Computed values

Ti2GeSi2 (No. 71) (lattice parameters set to Ti2PtSi2 values) was studied in PBEsol+DMFT, where its maximum long-time d-shell magnetic moment in the paramagnetic phase equals 0.137 μ_B, its largest instantaneous d-shell magnetic moment equals 1.654 μ_B and its m*/m_band equals 1.161. TaTiW6 (No. 65) was studied in PBEsol+DMFT, where its maximum long-time d-shell magnetic moment in the paramagnetic phase equals 0.081 μ_B, its largest instantaneous d-shell magnetic moment equals 1.581 μ_B and its m*/m_band equals 1.020. Within PBEsol+DMFT, CuZn2As2O8 (No. 2) is found to have a maximum long-time d-shell magnetic moment in the paramagnetic phase of 0.860 μ_B and a largest instantaneous d-shell magnetic moment of 0.940 μ_B. Li3RhO4 (No. 65) was studied in PBEsol+DMFT, where its maximum long-time d-shell magnetic moment in the paramagnetic phase equals 1.109 μ_B and its largest instantaneous d-shell magnetic moment equals 1.705 μ_B. Within PBEsol+DMFT, MnP (manganese monophosphide) (No. 63) is found to have a maximum long-time d-shell magnetic moment in the paramagnetic phase of 0.490 μ_B, a largest instantaneous d-shell magnetic moment of 1.948 μ_B and a m*/m_band of 1.590. Within PBEsol+DMFT, RuAsP (No. 31) is found to have a maximum long-time d-shell magnetic moment in the paramagnetic phase of 0.000 μ_B and a largest instantaneous d-shell magnetic moment of 1.415 μ_B. Fe2GaB2 (No. 10) was studied in PBEsol+DMFT, where its maximum long-time d-shell magnetic moment in the paramagnetic phase equals 0.746 μ_B, its largest instantaneous d-shell magnetic moment equals 1.819 μ_B and its m*/m_band equals 2.182. Within PBEsol+DMFT, Ta2WTi (No. 225) is found to have a maximum long-time d-shell magnetic moment in the paramagnetic phase of 0.316 μ_B, a largest instantaneous d-shell magnetic moment of 1.643 μ_B and a m*/m_band of 1.115. NbAl (No. 227) was studied in PBEsol+DMFT, where its maximum long-time d-shell magnetic moment in the paramagnetic phase equals 0.129 μ_B, its largest instantaneous d-shell magnetic moment equals 1.711 μ_B and its m*/m_band equals 1.116. Within PBEsol+DMFT, VAgGa2 (No. 123) is found to have a maximum long-time d-shell magnetic moment in the paramagnetic phase of 0.271 μ_B, a largest instantaneous d-shell magnetic moment of 1.854 μ_B and a m*/m_band of 1.275. Within PBEsol+DMFT, 1T-manganese diselenide (No. 164) (ε_biax = +0.75% in the (0001) plane) is found to have a maximum long-time d-shell magnetic moment in the paramagnetic phase of 3.136 μ_B and a largest instantaneous d-shell magnetic moment of 3.376 μ_B. ZrTaRu2 (P4/mmm) was studied in PBEsol+DMFT, where its maximum long-time d-shell magnetic moment in the paramagnetic phase equals 0.118 μ_B, its largest instantaneous d-shell magnetic moment equals 1.490 μ_B and its m*/m_band equals 1.113. LaPd2Si (No. 166) was studied in PBEsol+DMFT, where its maximum long-time d-shell magnetic moment in the paramagnetic phase equals 0.010 μ_B, its largest instantaneous d-shell magnetic moment equals 0.740 μ_B and its m*/m_band equals 1.011. Within PBEsol+DMFT, Ti3InN (Pm-3m) (+1% biaxial strain in the (001) plane) is found to have a maximum long-time d-shell magnetic moment in the paramagnetic phase of 0.290 μ_B, a largest instantaneous d-shell magnetic moment of 1.629 μ_B and a m*/m_band of 1.349. Within PBEsol+DMFT, WRu3 (No. 194) is found to have a maximum long-time d-shell magnetic moment in the paramagnetic phase of 0.088 μ_B, a largest instantaneous d-shell magnetic moment of 1.547 μ_B and a m*/m_band of 1.141. V3S4Se2 (No. 156) (lattice parameters set to Sn3S4Se2 values) was studied in PBEsol+DMFT, where its maximum long-time d-shell magnetic moment in the paramagnetic phase equals 1.333 μ_B, its largest instantaneous d-shell magnetic moment equals 2.045 μ_B and its m*/m_band equals 2.343. TaTi2W3 (P4/mmm) was studied in PBEsol+DMFT, where its maximum long-time d-shell magnetic moment in the paramagnetic phase equals 0.144 μ_B, its largest instantaneous d-shell magnetic moment equals 1.596 μ_B and its m*/m_band equals 1.055. Within PBEsol+DMFT, ScRhIn5 (No. 123) is found to have a maximum long-time d-shell magnetic moment in the paramagnetic phase of 0.041 μ_B, a largest instantaneous d-shell magnetic moment of 1.113 μ_B and a m*/m_band of 1.019. Within PBEsol+DMFT, PdSnS2 (No. 166) is found to have a maximum long-time d-shell magnetic moment in the paramagnetic phase of 0.131 μ_B, a largest instantaneous d-shell magnetic moment of 0.879 μ_B and a m*/m_band of 1.158. MoCu3 (No. 221) was studied in PBEsol+DMFT (remark: not the ground state), where its maximum long-time d-shell magnetic moment in the paramagnetic phase equals 1.469 μ_B and its largest instantaneous d-shell magnetic moment equals 2.290 μ_B. Ti2CoP (No. 38) was studied in PBEsol+DMFT, where its maximum long-time d-shell magnetic moment in the paramagnetic phase equals 0.228 μ_B, its largest instantaneous d-shell magnetic moment equals 1.627 μ_B and its m*/m_band equals 1.272. Within PBEsol+DMFT, FeCu4S4 (No. 121) (at a pressure of 3 GPa) is found to have a maximum long-time d-shell magnetic moment in the paramagnetic phase of 2.753 μ_B and a largest instantaneous d-shell magnetic moment of 2.968 μ_B. Mn3Pt2 (No. 123) (+2% [100] uniaxial strain) was studied in PBEsol+DMFT (remark: not the ground state), where its maximum long-time d-shell magnetic moment in the paramagnetic phase equals 3.887 μ_B and its largest instantaneous d-shell magnetic moment equals 3.998 μ_B. Within PBEsol+DMFT, TiMnRu2 (P4/mmm) is found to have a maximum long-time d-shell magnetic moment in the paramagnetic phase of 3.234 μ_B and a largest instantaneous d-shell magnetic moment of 3.484 μ_B. MnAlIn (Imma) was studied in PBEsol+DMFT (remark: not the ground state), where its maximum long-time d-shell magnetic moment in the paramagnetic phase equals 2.290 μ_B and its largest instantaneous d-shell magnetic moment equals 2.838 μ_B. Within PBEsol+DMFT, ScZrRu2 (No. 123) is found to have a maximum long-time d-shell magnetic moment in the paramagnetic phase of 0.067 μ_B, a largest instantaneous d-shell magnetic moment of 1.448 μ_B and a m*/m_band of 1.068. Mn2CoGa (No. 216) (ε_biax = +1.2% in the (001) plane) was studied in PBEsol+DMFT, where its maximum long-time d-shell magnetic moment in the paramagnetic phase equals 3.252 μ_B and its largest instantaneous d-shell magnetic moment equals 3.483 μ_B. Bi2RuAlO6 (No. 148) was studied in PBEsol+DMFT, where its maximum long-time d-shell magnetic moment in the paramagnetic phase equals 0.910 μ_B and its largest instantaneous d-shell magnetic moment equals 1.364 μ_B. Within PBEsol+DMFT, MgNiAl2 (No. 63) is found to have a maximum long-time d-shell magnetic moment in the paramagnetic phase of 0.024 μ_B, a largest instantaneous d-shell magnetic moment of 0.908 μ_B and a m*/m_band of 1.053. L10 NbIr (-1% [100] uniaxial strain) was studied in PBEsol+DMFT, where its maximum long-time d-shell magnetic moment in the paramagnetic phase equals 0.072 μ_B, its largest instantaneous d-shell magnetic moment equals 1.713 μ_B and its m*/m_band equals 1.072. CrFe4Pd (F-43m) was studied in PBEsol+DMFT, where its maximum long-time d-shell magnetic moment in the paramagnetic phase equals 4.077 μ_B and its largest instantaneous d-shell magnetic moment equals 4.215 μ_B. V4N3 (No. 139) (lattice parameters set to Nb4N3 values) was studied in PBEsol+DMFT, where its maximum long-time d-shell magnetic moment in the paramagnetic phase equals 1.049 μ_B, its largest instantaneous d-shell magnetic moment equals 2.041 μ_B and its m*/m_band equals 2.171.